Simulation summary

An F atom (in F5W; bonded to W, and to 2 Hf of the surface) of reacted WF6 (split into F5OW (with O from the slab, on Hf) and F (on Hf)) on bare monoclinic HfO2(001) (coverage 0.95 per nm²) was studied in PBEsol ΔSCF on r2SCAN+rVV10 geometries (remark: not checked against measurements; the surface is metastable, as it has a lower form; other products may be lower), where its ΔE_B(F 1s) relative to W-bonded F in WF₆ gas equals -0.96 eV.
An F atom (in C2HF3O2; bonded to C; one of 3 alike) of reacted CF3COOH (inserted into a surface Si-Si bond) on dimerized Si(100) (2×1) with a monolayer of H, one on each dimer atom (surface concentration Γ = 0.85 nm⁻²) was studied in r2SCAN ΔSCF on r2SCAN+rVV10 geometries (remark: not checked against measurements; other products may be lower), where its ΔE_B(F 1s) relative to C-bonded F in CF₃COOH gas equals -1.86 eV, its ΔBE_initial(F 1s) vs. F bonded to C in CF₃COOH(g) equals -0.28 eV and its screening contribution to the F 1s binding energy shift with respect to F bound to C in gaseous CF₃COOH equals -1.58 eV.
Within PBEsol ΔSCF on r2SCAN+rVV10 geometries, an F atom (bonded to Xe, and to Al of the surface) of intact adsorbed XeF2 on bare, unpassivated (0001) surface of the α polymorph of Al₂O₃ (surface concentration Γ = 0.73 nm⁻²) (remark: not checked against measurements; at best metastable, as a reacted form is lower; less sure, as electrons probably drifted into a level that the hole pulls down) is found to have a ΔE_B(F 1s) relative to Xe-bonded F in XeF₂ gas of -0.64 eV.
An F atom (bonded to Ir of the surface; F-surface Ir 1.94 Å) of reacted NF3 (split into NO (with O from the slab, with no bond to the surface) and 3 × F (on Ir)) on Ir(111) slab with a p(2×2) array of O adatoms in threefold fcc positions (¼ monolayer) (surface concentration Γ = 0.98 nm⁻²) was studied in r2SCAN ΔSCF on r2SCAN+rVV10 geometries (remark: not checked against measurements; other products may be lower), where its ΔBE(F 1s) vs. F bonded to N in NF₃(g) (adsorbate-free surface work function Φ added) equals -7.29 eV, its F 1s CLS in the initial-state approximation, relative to F bonded to N in gas-phase NF₃, after addition of the adsorbate-free slab's work function equals -3.19 eV and its final-state term of ΔBE(F 1s) vs. F bonded to N in gas-phase NF₃, after adding the work function Φ of the adsorbate-free surface equals -4.10 eV.